DFT (PBEsol) gives ZnTa3 [Pm-3n] a crystal density of 15.10 g cm⁻³, a nearest-neighbor distance averaged over all atoms of 2.633 Å, an a-axis lattice constant of 5.115 Å and an average distance from the Zn site to its 12 nearest neighbors of 2.859 Å.